Computed values

Formula	Space group	System	Method	Formation energy [eV/atom]	experimental value
LuScOsAu	P4/nmm	-	r²SCAN	-0.6	-
CrVF8	C2/m	-	r2SCAN+U+rVV10	-2.8	-
MnAs2	Pnnm	-	GGA-PBEsol	-0.2	-
LiScTe2	P-3m1	-	r2SCAN+rVV10	-1.4	-
AgSiF6	P-1	-	r²SCAN	-2.6	-
Zn3O2Te	P1	-	r2SCAN+rVV10	-1.2	-
CrVO5	P4/n	-	r2SCAN+U	-2.0	-
Eu3Hf3Sb4	Pmma	-	r²SCAN	-0.7	-
Co4BeSi8	Cmmm	-	r²SCAN	-0.3	-
Nb2Rh2B3	Pc	-	r²SCAN	-0.7	-
CoGa2Se3	P2_1/m	-	r2SCAN+rVV10	-0.4	-
RaSnWO6	P2_1/m	-	r²SCAN	-2.4	-
Ru2Cu3	I4/mmm	-	r²SCAN	0.1	-
Na2CuCoSe2	Pmma	-	r²SCAN	-0.6	-
Cu2Ge2MoTe5	P1	treated as non-magnetic	r2SCAN+rVV10	-0.1	-
bismuth antimonide	Pnma	-	r2SCAN+D4	0.0	-
Li12AgTi5Si6O29	Cmm2	-	r²SCAN	-2.8	-
V2OS2	I4/mmm	-	r2SCAN+D4	-1.6	-
HfZr3C2	Pmn2_1	-	r²SCAN	-0.7	-
villiaumite (sodium fluoride)	-	-	r2SCAN0	-3.0	formation enthalpy -573.65 kJ/mol (298.15 K)
AgFe2F8	Pmna	-	r2SCAN+U	-2.2	-
NaBrF2	R-3m	-	r²SCAN	-1.8	-
MgSn2Sb2	Cmc2_1	-	r2SCAN+rVV10	0.0	-
MgB3C2N	C2/c	-	r²SCAN	-0.5	-
Cu3NiO6	R3	-	r2SCAN+U	-0.7	-
MoOs8Ir	Amm2	-	r²SCAN	-0.1	-
Au2HfS3	P-1	-	r2SCAN+rVV10	-0.9	-
VAs2O5	Cmc2_1	-	r2SCAN+U	-1.8	-
lanthanum pyrosilicate	C2/m	-	HSE	-3.3	-
Ti2PN	Pnma	-	r2SCAN+rVV10	-1.6	-
Ti3AlP4	P63/mmc	-	r2SCAN+rVV10	-1.0	-
ZnMnSe2	I-42d	-	r²SCAN	-0.9	-